DFT results

Task: estimate the DFT-r2SCAN result for a Ga vacancy containing extra H near the interface of amorphous SiO₂ on amorphous InGaZnO₄ (a-InGaZnO₄ side of interface 1, d = 2.6 Å) (remark: one site in one model; the glass itself may hold the carrier; the same calculation in HSE06 missed its lab check).
Answer: E_t − E_v (+1/0), a-InGaZnO₄ 0.40 eV